Calculations on the reaction O-SiH3* + NH2 → O-SiH2* + NH3 (hydrogen abstraction by a radical; following O-H* + SiH3(NiPr2) → O-SiH3* + HNiPr2; the grafted Si is bonded to one O of the surface) on α-cristobalite SiO2(101) with 4.9 single silanols per nm² (1.63 nm² cell) with r2SCAN+rVV10 yield a highest occupied level of the slab (after the step, with any gaseous product gone, relative to vacuum) of -5.58 eV, a lowest unoccupied level of the slab (after the step, with any gaseous product gone, relative to vacuum) of -3.04 eV and a change in the cell's outward dipole (after the step, with any gaseous product gone, from the surface before the step) of -0.02 e Å.

With ωB97M-V//ωB97X-D3(BJ), we obtain for the gas-phase dissociative electron attachment e⁻ + GeH2(py) → GeH(py)⁻ + H (py: pyridine) (remark: not checked against measurements; spin-contaminated) a thermochemical threshold energy at 0 K of 2.24 eV.

Calculations on a nearest-neighbor N_O–Ti_Hf pair in polar orthorhombic hafnium dioxide (space group Pca21, orthorhombic) (charge-state-specific ground-state geometry) with r2SCAN (remark: not checked against measurements) yield a relaxation volume (charge -1, Fermi level at the valence band top) of -1.2 Å³, a relaxation volume (charge -1, Fermi level at the conduction band bottom) of -3.0 Å³, a slope of the formation energy with tensile biaxial strain in the (001) plane (charge -1, Fermi level at the valence band top) of 39 meV/% and a slope of the formation energy with tensile strain under uniaxial stress along [100] (charge -1, Fermi level at the valence band top) of 20 meV/%.

Calculations on the gas-phase dissociative ionization e⁻ + Ru(EtCp)Me(CO) → Ru(EtCp)(CO) + CH3⁺ + 2 e⁻ with B2GP-PLYP-D3(BJ)//ωB97X-D3(BJ) (remark: not checked against measurements) yield a thermochemical threshold energy at 0 K of 12.38 eV.

With a collision-limit estimate on ωB97M-V//PBE0-D3(BJ), we obtain for the gas-phase reaction Ni(CO)3(CNMe) → Ni(CO)2(CNMe) + CO (CNMe: methyl isocyanide) (remark: not checked against measurements; unsure, as CCSD(T) disagrees) a log10 of an upper bound on the high-pressure rate constant in s⁻¹ (200 °C) of 7.9, a log10 of an upper bound on the high-pressure rate constant in s⁻¹ (300 °C) of 9.7 and a log10 of an upper bound on the high-pressure rate constant in s⁻¹ (400 °C) of 11.0.

With PBEsol on HSE06 geometries, we obtain for a nearest-neighbor Si_Al–V_O pair in corundum (aluminium oxide) (charge 0, spin 1/2, about C1 symmetry, nucleus: Si with 3 O at 1.78 to 1.93 Å, part of the defect and with the most spin) (remark: this charge is never the stable one; the isotropic part lacks core polarization) an isotropic ²⁹Si hyperfine coupling a of -1657 MHz and an axial ²⁹Si hyperfine coupling b (A∥ = a + 2b) of -11.9 MHz.

Calculations on a C atom (in C11H24N3Zr, which has no bond to the surface; bonded to 3 H and N; C-N 1.45 Å; one of 5 alike) of reacted ZrCp(NMe2)3 (turned into C11H24N3Zr (with H from the slab, with no bond to the surface)) on Ru(0001) with 1 ML of H in fcc sites (surface concentration Γ = 0.99 nm⁻²) with RPBE ΔSCF on r2SCAN+rVV10 geometries (remark: its lab check passed, but had no case like this; other products may be lower; the hole is probably overscreened in this small cell; a charge-transfer final state, so the main line may lie higher) yield a core-level C 1s binding energy (from the Fermi level, calibrated to one measured line) of 286.58 eV.

With CCSD(T)//ωB97X-D3(BJ), we obtain for electron-induced heterolytic cleavage of gas-phase Be(OH) into the Be cation and the OH anion (remark: not checked against measurements) a thermochemical threshold energy at 0 K of 12.01 eV.

With r2SCAN, we obtain for an O atom (bonded to 1 In and 2 Zn; 3.31 Å from the defect) at an O vacancy (charge 0; the missing O was bonded to 1 In, 2 Ga and 1 Zn; nearest metals Ga at 1.7 Å, Zn at 1.8 Å, In at 2.4 Å, Ga at 2.5 Å and Ga at 3.4 Å) in amorphous InGaZnO4 of low density (5.53 g/cm³) (remark: not checked against measurements; a learned potential made the glass; with the core hole its sign may differ) an initial-state O 1s binding-energy shift (relative to its element's mean in the defect-free film) of -0.36 eV and an initial-state O 1s binding-energy shift (relative to the same atom without the defect) of 0.03 eV.

Calculations on the homogeneous gas-phase protolytic reaction between MoOF4 and HCl producing MoOClF3 and HF with transition-state theory with Eckart tunneling on CCSD(T)//ωB97X-D3(BJ) (remark: the same calculation in ωB97M-V missed its lab check on rates; part of the path wasn't followed, so the barrier may be higher; its basis overbinds saddles with such heavy atoms, so the barrier is probably too low) yield a log10 of the rate constant in cm³ molecule⁻¹ s⁻¹ (100 °C, high-pressure limit) of -19.6, a log10 of the rate constant in cm³ molecule⁻¹ s⁻¹ (200 °C, high-pressure limit) of -18.2, a log10 of the rate constant in cm³ molecule⁻¹ s⁻¹ (300 °C, high-pressure limit) of -17.3 and a log10 of the rate constant in cm³ molecule⁻¹ s⁻¹ (400 °C, high-pressure limit) of -16.6.

Calculations on the aqueous conversion of [Ni(C2H8N2)(OH)(H2O)3]⁺ (octahedral, triplet, ligand bound by 2 amine N) to [Ni(C2H8N2)(OH)(H2O)]⁺ (square planar, singlet, ligand bound by 2 amine N) (balanced by liquid water; ligand, in any protonation state: ethylenediamine) with LC-ωPBE-D3(BJ)/SMD//B3LYP-D4 with no outer waters (remark: not checked against measurements) yield a standard Gibbs energy change at 25 °C of 9.9 kJ/mol.

With transition-state theory on HSE06-D3(BJ)//r2SCAN+rVV10, we obtain for the reaction Ru(tmm)(CO)3 → Ru(tmm)(CO)2* + CO (Ru(tmm)(CO)3 = tricarbonyl(trimethylenemethane)ruthenium) at a full inhibitor layer of acetylacetone (enol) (bound by Hacac + OH* → C5H7O2* + H2O; 2.0 per nm²), less one molecule per cell, on amorphous TiO2 film surface with an areal OH density of 4.1/nm² (A = 1.46 nm², P = 10 Pa) (remark: not checked against measurements; from a constrained structure, not a true saddle; one patch of a glass that a learned potential made; with estimated vibrations) a log10 of the net rate per site in s⁻¹, ignoring competing reactions (150 °C) of -13.8, a log10 of the net rate per site in s⁻¹, ignoring competing reactions (250 °C) of -11.3 and a log10 of the net rate per site in s⁻¹, ignoring competing reactions (350 °C) of -9.6.

With LC-ωPBE-D3(BJ)/SMD//B3LYP-D4, we obtain for the aqueous oxidation of the Si-Si bond of Si(OH)-Si at a corner of a ten-atom cage cut from silicon and capped with H, as on a (111) face (a cluster model of silicon) by H2O2 (1 M etchant, +3 explicit H2O, multi-step oxidation) (remark: this method missed its lab check) a Gibbs energy barrier at 25 °C (largest rise from the reactants or any minimum reached first) of 111.9 kJ/mol and a log10 of the Eyring rate per bond in s⁻¹ (25 °C, 1 mol/L of etchant) of -6.8.

With RPBE//r2SCAN+rVV10, we obtain for the reaction Cl* + H* → HCl(g) (recombinative desorption) at two neighbouring rebonded atoms at a step's foot (Ge-Cl and Ge-H) on 2×1-reconstructed Si(001) with rebonded SB steps and no spectator adsorbates (4.73 nm² supercell) (remark: r2SCAN+rVV10 missed its lab check on barriers; a structure isn't fully relaxed; no saddle was found; the steps were kept buckled, though a level form with spins is lower in some methods) an activation barrier of 1.47 eV.

With RPBE-D3//r2SCAN+rVV10, we obtain for CoCp(CO)2 adsorbed on Si(100)-(2×1), with one Cl on each dimer atom (undissociated, 0.85 molecules/nm²) (remark: not checked against measurements) an adsorption energy (negative if bound) of -0.39 eV.

With CCSD(T)//ωB97X-D3(BJ), we obtain for the gas-phase ion-pair formation e⁻ + Hf(NMe2)(OH) → Hf(OH)⁺ + NMe2⁻ + e⁻ (remark: not checked against measurements) a thermochemical threshold energy at 0 K of 9.97 eV.